Compound; System; Theory; Remark; Result
*MoO₂F → *MoO₂ + *F on Mo(110) predosed with oxygen to 10.7 atoms nm⁻²; 1.12 nm² cell; harmonic transition-state theory on optB88-vdW//rev-vdW-DF2; "the same calculation in rev-vdW-DF2 missed its lab check on clean surfaces' barriers; the layer rearranges into a higher form than its reference, and a lower one may exist; the layer has a lower arrangement that the search missed; the barrier may be too high, as the path starts above the reactants' lowest state; the surface itself rearranges"; "log10 of the forward rate constant in s⁻¹ at 200 °C -10.2; log10 of the forward rate constant in s⁻¹ at 300 °C -6.3; log10 of the forward rate constant in s⁻¹ at 400 °C -3.5; log10 of the site-normalized backward rate constant in s⁻¹ at unit coverages, 300 °C 3.0"
F-transfer step from adsorbed BF₃ to the Rh(211) surface, BF₃* → BF₂* + F*; -; harmonic transition-state theory on r2SCAN+rVV10//rev-vdW-DF2; "the same calculation in rev-vdW-DF2 missed its lab check on barriers; the slab's lower magnetic state isn't used"; "log10 of the forward rate constant in s⁻¹ at 200 °C 6.0; log10 of the forward rate constant in s⁻¹ at 300 °C 6.9; log10 of the forward rate constant in s⁻¹ at 400 °C 7.6; log10 of the site-normalized backward rate constant in s⁻¹ at unit coverages, 300 °C 8.2; log10 of the reaction probability per gas-surface collision at 300 °C -4.5"
CH₃CHCH₂N(CH₃)CH₃(ads) → CH₃N(CH₃)CH₂CHCH₂(ads) + H(ads) on Al-terminated θ-phase CuAl₂(001); -; harmonic transition-state theory on optB88-vdW//rev-vdW-DF2; the same calculation in rev-vdW-DF2 missed its lab check on barriers; "log10 of the forward rate constant in s⁻¹ at 200 °C -1.3; log10 of the forward rate constant in s⁻¹ at 300 °C 1.2; log10 of the forward rate constant in s⁻¹ at 400 °C 3.0; log10 of the site-normalized backward rate constant in s⁻¹ at unit coverages, 300 °C 3.5"
*Al(C₂H₅)₃I → *Al(C₂H₅)₂I + *C₂H₅ on the Al-terminated (110) facet of Al₃Ta; -; harmonic transition-state theory on r2SCAN+rVV10//rev-vdW-DF2; "the same calculation in rev-vdW-DF2 missed its lab check on barriers; the saddle is mainly another motion than the bond's breaking"; "log10 of the forward rate constant in s⁻¹ at 200 °C 7.7; log10 of the forward rate constant in s⁻¹ at 300 °C 8.6; log10 of the forward rate constant in s⁻¹ at 400 °C 9.2; log10 of the site-normalized backward rate constant in s⁻¹ at unit coverages, 300 °C 2.6"
the reaction HCO* → CH* + O* on Si-terminated C54-TiSi2(111); -; harmonic transition-state theory on RPBE//rev-vdW-DF2; "the surface itself rearranges; no saddle, as the path falls straight to the products"; "log10 of the forward rate constant in s⁻¹ at 200 °C 8.1; log10 of the forward rate constant in s⁻¹ at 300 °C 8.9; log10 of the forward rate constant in s⁻¹ at 400 °C 9.5; log10 of the site-normalized backward rate constant in s⁻¹ at unit coverages, 300 °C -2.6"
the reaction CH3C(CH)N* → CH2C(CH)N* + H* on Si-terminated CoSi2(111); -; harmonic transition-state theory on r2SCAN+rVV10//rev-vdW-DF2; the same calculation in rev-vdW-DF2 missed its lab check on barriers; "log10 of the forward rate constant in s⁻¹ at 200 °C 1.5; log10 of the forward rate constant in s⁻¹ at 300 °C 3.4; log10 of the forward rate constant in s⁻¹ at 400 °C 4.7; log10 of the site-normalized backward rate constant in s⁻¹ at unit coverages, 300 °C 6.1"
*CH₃N(CH)CH₃ → *N(CH₃)₂ + *CH on the Al-terminated (110) facet of Al₃Ti; -; harmonic transition-state theory on RPBE//rev-vdW-DF2; -; "log10 of the forward rate constant in s⁻¹ at 200 °C 8.1; log10 of the forward rate constant in s⁻¹ at 300 °C 9.1; log10 of the forward rate constant in s⁻¹ at 400 °C 9.8; log10 of the site-normalized backward rate constant in s⁻¹ at unit coverages, 300 °C 1.5"
scission of surface-bound CCC into surface-bound C2 and a carbon adatom on Ir(111); -; harmonic transition-state theory on RPBE//rev-vdW-DF2; -; "log10 of the forward rate constant in s⁻¹ at 200 °C 2.7; log10 of the forward rate constant in s⁻¹ at 300 °C 4.5; log10 of the forward rate constant in s⁻¹ at 400 °C 5.8; log10 of the site-normalized backward rate constant in s⁻¹ at unit coverages, 300 °C 1.0"